one Cl atom on free-standing monolayer h-BN, Stone–Wales defected (the relaxed defect's two sides differ, and one is called the upper, at the transition state for passing through) was studied in r2SCAN+rVV10 (remark: bonds of the sheet break open; new bonds form within the sheet; the guest pulls one of the sheet's atoms from its place; the atom heals the defect), where its net spin magnetic moment μ_s equals 1 μB.

Within DFT (r2SCAN), an O atom (bonded to 4 In; 3.05 Å from the defect) at interstitial H (charge +1; as a hydroxyl; nearest metals In at 2.4 Å, In at 2.7 Å, In at 2.8 Å, In at 2.9 Å and In at 3.7 Å) in am-In2O3 (remark: not checked against measurements; a learned potential made the glass; without the cell's charged background, about 0.2 eV higher per unit of positive charge; with the core hole its sign may differ) is found to have an initial-state O 1s binding energy relative to the average for oxygen in the defect-free film of 0.46 eV and an initial-state O 1s core-level binding energy shift relative to the same atom in the defect-free structure of 0.08 eV.